Computed values

PBEsol predicts that Ti2SnC MAX phase in P63/mmc, No. 194 (remark: not checked against measurements) has a square of the intraband plasma energy along the a axis of 25.2 eV² and a c-axis Drude plasma energy squared of 10.9 eV². r2SCAN predicts that an O atom (neighbours Ga at 1.83 Å (which has 4 O), Zn at 1.93 Å (3 O), Zn at 2.01 Å (4 O); 3.04 Å from the defect) at interstitial H (charge -1; as H on metal; nearest metals Zn at 1.7 Å, Zn at 1.7 Å, Ga at 2.8 Å, Zn at 3.4 Å and Ga at 3.5 Å) in a-InGaZnO4 (remark: not checked against measurements; a learned potential made the glass; usually not the lowest form at this charge; includes a lasting rearrangement of the glass; without the cell's charged background, about 0.2 eV higher per unit of positive charge; with the core hole its sign may differ) has an O 1s BE shift (initial state only) vs. mean O BE of the defect-free film of -0.29 eV and an O 1s binding energy shift without final-state effects, relative to the same atom in the absence of the defect of -0.30 eV. transition-state theory on ωB97M(2)//PBE0-D3(BJ) gives the gas-phase reaction Y(NEtMe)3 → YH(NEtMe)2 + MeN=CHMe (remark: not checked against measurements; the saddle lies below the separated products) a lg(k∞/s⁻¹) at T = 200 °C of 1.0, a lg(k∞/s⁻¹) at T = 300 °C of 4.4 and a lg(k∞/s⁻¹) at T = 400 °C of 6.7. LDA predicts that antipolar orthorhombic (Pbca) HfO2 with Ba on 3.12% of the cation sites and compensating vacancies on 1.56% of the O sites (clamped to the polar phase's (001) plane at +1% biaxial strain, in its own lowest orientation, one quasi-random Hf31BaO63 cell) (remark: not checked against measurements) has a shortest axis of the pseudocubic unit cell of 4.927 Å, an intermediate axis length of the pseudocubic unit cell of 5.028 Å and a largest of the three pseudocubic cell lengths of 5.254 Å. rev-vdW-DF2 gives Ta(NH2)Cl5 adsorbed on (10-11)-oriented ε-TaN terminated by nitrogen atoms (remark: this method missed its lab check; some starts fell apart, so it may be short-lived) a formation energy (reference phases: Ta(s), HCl(g), NH3(g), H2(g)) of -7.54 eV. ωB97X-D3(BJ) gives the gas-phase oxidative addition RhCl(CO)2 + HI → RhHClI(CO)2 a S(products) − S(reactants) at 298 K and 1 bar of -144.8 J/(mol K) and a zero-point vibrational energy contribution to the heat of reaction of 9.1 kJ mol⁻¹. r²SCAN+rVV10//rev-vdW-DF2 gives the reaction Ni(acac)* → Ni(CH3C(O)CHC(CH2)O)* + H* on Ni/Si-terminated NiSi(010) (axes b < a < c) (acac: acetylacetonate) (remark: the same calculation in rev-vdW-DF2 missed its lab check) an energy barrier for the surface reaction from the adsorbed initial state of 0.87 eV. transition-state theory on optB88-vdW//r²SCAN+rVV10 (no better than guessing on published processes) predicts that the initial uptake of tricarbonyl(cycloheptatriene)molybdenum with no inhibitor on adsorbate-free Mo(110) against non-crystalline Si3N4 with 4.3 NH2 and 4.3 NH per square nanometre (precursor at 10 Pa) (remark: r2SCAN+rVV10 missed its lab check on sticking probabilities; first steps on ideal surfaces, not a film's selectivity; one patch of a glass that a learned potential made; the slab has a lower form; this approach missed its lab check on selectivity; uptake on Mo(110) may be too high) has a lg of the substrate-to-substrate uptake rate ratio, Mo(110) divided by Si3N4, T = 150 °C of 12.3, a lg of the substrate-to-substrate uptake rate ratio, Mo(110) divided by Si3N4, T = 250 °C of 11.0 and a lg of the substrate-to-substrate uptake rate ratio, Mo(110) divided by Si3N4, T = 350 °C of 10.1. a mean-field microkinetic model on optB88-vdW//rev-vdW-DF2 (worse than guessing on published processes) gives thermal ALD of NbSi2 on Si-terminated NbSi2(10-12) using NbCl5 and then SiH2Cl2 (doses: 10 Pa for 2 s then 100 Pa for 10 s, with 5 s purges) (remark: this model missed its lab check; some by-products' volatility is assumed; saturation is unsure, as dense layers rebuild the surface; no growth of NbSi2, with solid Nb3Cl8 favoured; that may be false, as this functional puts deposition too far uphill; not yet steady; the outcome rests on a by-product's vapour pressure, which is very unsure) a net GPC (Nb, 100 °C) of 0.00 atoms/nm² and a net GPC (Si, 100 °C) of 0.00 atoms/nm². detailed balance with unit sticking on RPBE//rev-vdW-DF2 gives the SiH3F adsorbate on the Si/Ti-terminated Ti5Si3(0001) facet (remark: the same calculation in rev-vdW-DF2 missed its lab check on binding energies; the program warned about an electronic state) a log10 of the desorption rate constant in s⁻¹ at 200 °C of -1.7, a log10 of the desorption rate constant in s⁻¹ at 300 °C of 1.5 and a log10 of the desorption rate constant in s⁻¹ at 400 °C of 3.8. ωB97X-D3(BJ) gives gaseous THF⁺ (doublet, cation of: tetrahydrofuran) a lowest CH2 Hirshfeld group charge of 0.12 e, a most positive CH2 group charge (Hirshfeld) of 0.32 e, an O partial atomic charge (Hirshfeld) of 0.12 e, a minimum Hirshfeld spin population on a single CH2 group of 0.01, a highest Hirshfeld spin population on one CH2 group of 0.17 and an O Hirshfeld spin population of 0.63. r²SCAN+rVV10 gives bis(ethylcyclopentadienyl)ruthenium adsorbed on amorphous HfO2 with 6.7 OH per 100 Å² of surface (1.19 nm² cell) (remark: not checked against measurements; crowded by its periodic images; one patch of a glass that a learned potential made) an energy change on adsorption of the intact molecule (negative if bound) of -1.40 eV. HISS gives a near-interface Si vacancy in a pseudomorphic Si0.5Ge0.5/Si(001) heterostructure (2.0 Å into the Si from interface 1, at a site bonded to 4 Si) (remark: one site in one model; a nearby site is lower; a lower state of another sort isn't counted; the same calculation in HSE06 missed its lab check) an effective correlation energy U_eff at charge state +1 of 0.32 eV, an effective correlation energy U_eff at charge state 0 of 0.41 eV and an effective correlation energy U_eff at charge state -1 of 0.15 eV. rev-vdW-DF2 gives the H-elimination step cyclo[C(CH2CH3)CH2CH2CH2CH]* → cyclo[C(CH2CH3)CH2CH2CHCH]* + H* on an Ni(111) slab (remark: not checked against measurements) a ΔEr (each adsorbed species calculated separately) of -0.29 eV. r²SCAN ΔSCF predicts that the Mg_Al–H_i center in alpha-Al2O3 in R-3c, No. 167 (charge 0, atom: O with 3 Al at 1.81 to 1.93 Å and 1 Mg at 1.87 Å, 1.9 Å from the defect) (remark: such values missed their lab check) has an O 1s core-level shift relative to the perfect crystal of -0.43 eV, an O 1s initial-state CLS vs. defect-free bulk of -0.61 eV and a ΔEB(O 1s) due to final-state effects (vs. the pristine host) of 0.18 eV. r²SCAN-D4/SMD//B3LYP-D4 with no outer waters and a literature proton hydration energy predicts that the deprotonation of [SbF2(OH)(H2O)2] in water to give [SbF2(OH)2]⁻, H2O and H⁺ (remark: the same calculation in ωB97M-V/SMD missed its lab check; the method's mean absolute error on like measurements is 4.0 log units) has a negative base-10 logarithm of the acid dissociation constant at 25 °C of 4.0.